First-principles data

triclinic Sn2P2O7 (P-1, #2)
functional: r2SCAN+rVV10 shifted to the HSE06 gap
refractive index at long wavelengths: 1.83
electronic permittivity: 3.36
refractive index at 589 nm: 1.88
birefringence at long wavelengths: 0.086
birefringence at 589 nm: 0.107
Abbe number: 26

orthorhombic Sr2AlV11O22 (Amm2, #38)
functional: r2SCAN+U shifted to the HSE06 gap
refractive index at long wavelengths: 2.82
electronic permittivity: 7.94
refractive index at 589 nm: 2.21
birefringence at long wavelengths: 0.357
birefringence at 589 nm: 0.833
onset of direct absorption at 1 per μm: 1.34 eV

monoclinic Tl2Ag2ThS4 (C2/m, #12)
functional: r2SCAN+rVV10 shifted to the HSE06 gap
refractive index at long wavelengths: 2.73
electronic permittivity: 7.47
refractive index at 589 nm: 3.02
birefringence at long wavelengths: 0.077
birefringence at 589 nm: 0.082
onset of direct absorption at 1 per μm: 2.34 eV

monoclinic K3PmY2Te6 (C2/m, #12)
functional: r2SCAN+rVV10 shifted to the HSE06 gap
refractive index at long wavelengths: 2.48
electronic permittivity: 6.16
refractive index at 589 nm: 2.78
birefringence at long wavelengths: 0.167
birefringence at 589 nm: 0.299
onset of direct absorption at 1 per μm: 2.85 eV

Cs2V4O9 (I-42d)
functional: r2SCAN+U shifted to the HSE06 gap
refractive index at long wavelengths: 1.87
electronic permittivity: 3.50
refractive index at 589 nm: 1.91
birefringence at long wavelengths: 0.139
birefringence at 589 nm: 0.142
Abbe number: 29

KNdCdCl6 (P-31c)
functional: r2SCAN+rVV10 shifted to the HSE06 gap
refractive index at long wavelengths: 1.70
electronic permittivity: 2.88
refractive index at 589 nm: 1.72
birefringence at long wavelengths: 0.024
birefringence at 589 nm: 0.026
Abbe number: 38

triclinic Hf3ZrO8 (P-1, #2)
functional: r2SCAN shifted to the HSE06 gap
refractive index at long wavelengths: 2.08
electronic permittivity: 4.32
refractive index at 589 nm: 2.11
birefringence at long wavelengths: 0.072
birefringence at 589 nm: 0.078
Abbe number: 46

RbKSiSeS2 (C2/m)
functional: r2SCAN+rVV10 shifted to the HSE06 gap
refractive index at long wavelengths: 1.94
electronic permittivity: 3.75
refractive index at 589 nm: 1.99
birefringence at long wavelengths: 0.125
birefringence at 589 nm: 0.149
Abbe number: 22

monoclinic C14H11NO4 (C2/c, #15)
functional: r2SCAN+rVV10 shifted to the HSE06 gap
refractive index at long wavelengths: 1.87
electronic permittivity: 3.49
refractive index at 589 nm: 1.98
birefringence at long wavelengths: 0.529
birefringence at 589 nm: 0.686
Abbe number: 7.8

tetragonal Cd4Te2SeS (I-42m, #121)
functional: r2SCAN+rVV10 shifted to the HSE06 gap
refractive index at long wavelengths: 2.57
electronic permittivity: 6.60
refractive index at 589 nm: 2.76
birefringence at long wavelengths: 0.010
birefringence at 589 nm: 0.059
onset of direct absorption at 1 per μm: 1.43 eV

monoclinic Ti7Cl16 (P2_1/c, #14)
functional: r2SCAN+U shifted to the HSE06 gap
refractive index at long wavelengths: 2.08
electronic permittivity: 4.32
refractive index at 589 nm: 1.68
birefringence at long wavelengths: 0.409
birefringence at 589 nm: 0.851
onset of direct absorption at 1 per μm: 1.28 eV

monoclinic La2CuZrO6 (P2_1/m, #11)
functional: r2SCAN shifted to the HSE06 gap
refractive index at long wavelengths: 2.12
electronic permittivity: 4.48
refractive index at 589 nm: 2.19
birefringence at long wavelengths: 0.146
birefringence at 589 nm: 0.206
Abbe number: 18

monoclinic Hg2Ta2F11 (C2/c, #15)
functional: r2SCAN shifted to the HSE06 gap
refractive index at long wavelengths: 2.27
electronic permittivity: 5.15
birefringence at long wavelengths: 1.478
birefringence at 589 nm: 0.699
onset of direct absorption at 1 per μm: 1.48 eV
computed onset above band gap: 0.00 eV

C6H8BrN (Pnma)
functional: r2SCAN+rVV10 shifted to the HSE06 gap
refractive index at long wavelengths: 1.78
electronic permittivity: 3.15
refractive index at 589 nm: 1.83
birefringence at long wavelengths: 0.257
birefringence at 589 nm: 0.284
Abbe number: 20

C4H2BrIN2 (Pnma)
functional: r2SCAN+rVV10 shifted to the HSE06 gap
refractive index at long wavelengths: 1.92
electronic permittivity: 3.70
refractive index at 589 nm: 1.99
birefringence at long wavelengths: 0.456
birefringence at 589 nm: 0.508
Abbe number: 20

tetragonal Fr2SbCl5 (I4mm, #107)
functional: r2SCAN+rVV10 shifted to the HSE06 gap
refractive index at long wavelengths: 1.81
electronic permittivity: 3.28
refractive index at 589 nm: 1.86
birefringence at long wavelengths: 0.109
birefringence at 589 nm: 0.130
Abbe number: 24

monoclinic KCmSiSe4 (P2_1, #4)
functional: r2SCAN+rVV10 shifted to the HSE06 gap
refractive index at long wavelengths: 2.36
electronic permittivity: 5.55
refractive index at 589 nm: 2.49
birefringence at long wavelengths: 0.114
birefringence at 589 nm: 0.152
Abbe number: 13

orthorhombic CoSc2IO8 (Cmmm, #65)
functional: r2SCAN shifted to the HSE06 gap
refractive index at long wavelengths: 2.05
electronic permittivity: 4.21
refractive index at 589 nm: 2.12
birefringence at long wavelengths: 0.286
birefringence at 589 nm: 0.352
Abbe number: 21

AgBO2 (C2/m)
functional: r2SCAN shifted to the HSE06 gap
refractive index at long wavelengths: 1.84
electronic permittivity: 3.40
refractive index at 589 nm: 1.88
birefringence at long wavelengths: 0.036
birefringence at 589 nm: 0.037
Abbe number: 30

Fr2PtF6 (P-3m1)
functional: r2SCAN shifted to the HSE06 gap
refractive index at long wavelengths: 1.63
electronic permittivity: 2.65
refractive index at 589 nm: 1.64
birefringence at long wavelengths: 0.018
birefringence at 589 nm: 0.018
Abbe number: 58

orthorhombic UO2Cl2 (Pnma, #62)
functional: r2SCAN shifted to the HSE06 gap
refractive index at long wavelengths: 1.98
electronic permittivity: 3.90
refractive index at 589 nm: 2.07
birefringence at long wavelengths: 0.175
birefringence at 589 nm: 0.262
Abbe number: 12

tetragonal CoFeRhO4 (P4_122, #91)
functional: r2SCAN+U shifted to the HSE06 gap
refractive index at long wavelengths: 2.39
electronic permittivity: 5.73
refractive index at 589 nm: 2.56
birefringence at long wavelengths: 0.015
birefringence at 589 nm: 0.026
onset of direct absorption at 1 per μm: 2.70 eV
lab value: CoFeRhO4 (spinel, Fd-3m): refractive index 3 (ceramic, approximate, visible to near infrared, Kramers-Kronig of reflectance)

hexagonal TbAg3(CN)6·3H2O (P6_3/mcm, #193)
functional: r2SCAN+rVV10 shifted to the HSE06 gap
refractive index at long wavelengths: 1.88
electronic permittivity: 3.52
refractive index at 589 nm: 1.96
birefringence at long wavelengths: 0.105
birefringence at 589 nm: 0.049
Abbe number: 12

trigonal CsNaUCl6 (P-31c, #163)
functional: r2SCAN+U shifted to the HSE06 gap
refractive index at long wavelengths: 1.59
electronic permittivity: 2.52
refractive index at 589 nm: 1.61
birefringence at long wavelengths: 0.003
birefringence at 589 nm: 0.003
Abbe number: 36

Ba2ZnO3 (C2/c)
functional: r2SCAN shifted to the HSE06 gap
refractive index at long wavelengths: 1.95
electronic permittivity: 3.79
refractive index at 589 nm: 1.99
birefringence at long wavelengths: 0.042
birefringence at 589 nm: 0.046
Abbe number: 32

monoclinic C11H12N4O (C2/c, #15)
functional: r2SCAN+rVV10 shifted to the HSE06 gap
refractive index at long wavelengths: 1.81
electronic permittivity: 3.27
refractive index at 589 nm: 1.87
birefringence at long wavelengths: 0.069
birefringence at 589 nm: 0.074
Abbe number: 19

Tl2Sn2Si2O7 (P-3m1)
functional: r2SCAN shifted to the HSE06 gap
refractive index at long wavelengths: 2.08
electronic permittivity: 4.35
refractive index at 589 nm: 2.18
birefringence at long wavelengths: 0.086
birefringence at 589 nm: 0.116
Abbe number: 16

monoclinic SrCa5S6 (C2/m, #12)
functional: r2SCAN shifted to the HSE06 gap
refractive index at long wavelengths: 2.12
electronic permittivity: 4.47
refractive index at 589 nm: 2.19
birefringence at long wavelengths: 0.000
birefringence at 589 nm: 0.000
Abbe number: 20

rhombohedral HgScCl3 (R-3, #148)
functional: r2SCAN+rVV10 shifted to the HSE06 gap
refractive index at long wavelengths: 1.96
electronic permittivity: 3.85
refractive index at 589 nm: 2.09
birefringence at long wavelengths: 0.051
birefringence at 589 nm: 0.059
onset of direct absorption at 1 per μm: 2.23 eV

FrAsCl6 (C2/c)
functional: r2SCAN+rVV10 shifted to the HSE06 gap
refractive index at long wavelengths: 1.87
electronic permittivity: 3.51
refractive index at 589 nm: 1.95
birefringence at long wavelengths: 0.013
birefringence at 589 nm: 0.025
onset of direct absorption at 1 per μm: 2.77 eV

RbCuZrSe2S (Cmcm)
functional: r2SCAN shifted to the HSE06 gap
refractive index at long wavelengths: 2.78
electronic permittivity: 7.74
refractive index at 589 nm: 3.25
birefringence at long wavelengths: 0.538
birefringence at 589 nm: 0.910
onset of direct absorption at 1 per μm: 1.23 eV

Ba2PbAmO6 (P-1)
functional: r2SCAN shifted to the HSE06 gap
refractive index at long wavelengths: 2.39
electronic permittivity: 5.73
refractive index at 589 nm: 3.12
birefringence at long wavelengths: 0.509
birefringence at 589 nm: 1.826
onset of direct absorption at 1 per μm: 2.23 eV